At the PBEsol level, a sheet of Ti2Cl3Br3 (+2% biaxial strain in its plane) shows a mean distance to the nearest neighbour of 2.443 Å, a height between the outermost atoms of 3.025 Å, a shortest distance from Ti to its first shell of neighbours of 2.372 Å and a longest distance from Ti to its first shell of neighbours of 2.591 Å.
At the MACE-MPA-0 (machine-learned potential) level, cubic KLaTi$_2$O$_6$ (No. 225) shows a shear modulus (Hill average) of 105.6 GPa, a Young's modulus (Hill average) of 265.4 GPa, an energy relative to the Amm2 structure of 54.83 meV/atom, a Poisson's ratio (Hill average) of 0.257, a longitudinal speed of sound in a polycrystal of 7.971 km/s and a transverse speed of sound in a polycrystal of 4.559 km/s.
According to PBEsol, hexagonal ordered Ge$_{1.5}$Si$_{1.5}$N$_4$ (No. 174) (uniaxial [0001] strain of +1%) has a theoretical smallest direct gap of 3.149 eV.
At the GW (G₀W₀@PBEsol) level, trigonal ordered AlSe$_{0.75}$S$_{0.25}$ (No. 156) shows a theoretical band gap of 2.01 eV.
According to PBE, rhombohedral AgTaAs$_2$ (No. 166) has a volume of 19.2 Å³ per atom.
According to GFN1-xTB (tight binding), monoclinic ordered Sn$_{0.125}$Si$_{0.875}$ (No. 8) (uniaxial [100] strain of +4.5%) (remark: doubtful: the gap is so narrow that the bands may be crossed or inverted) has a theoretical band gap of 0.05 eV.
At the SevenNet-0 (machine-learned potential) level, tetragonal SrAl$_2$NbO$_6$ (No. 121) shows an energy of formation of -2.71 eV per atom.
At the PBE level, gamma-MoC (P-6m2) (at 12 GPa) shows a volume of 10.1 Å³ per atom.
According to PBEsol, IrRhAl (P3m1) has a theoretical band gap of 0.00 eV.
At the r2SCAN level, monoclinic ordered Sn$_{0.25}$Ge$_{0.75}$O$_2$ (No. 3) shows a theoretical smallest direct gap of 2.374 eV.
According to r2SCAN, trigonal CsRbZrF$_6$ (No. 164) (uniaxial [1$\bar{1}$00] strain of +1.5%) has a theoretical band gap of 7.54 eV.
According to PBE, Na2LiTe3 (Cmcm) has a density of states within about 0.4 eV of the Fermi level of 0.347 states/eV per atom.